DFT results

| formula | symmetry | case | method | heat of formation [eV/atom] |
|---|---|---|---|---|
| NiO2 | Pnnm | treated as non-magnetic | r2SCAN+U | -0.58 |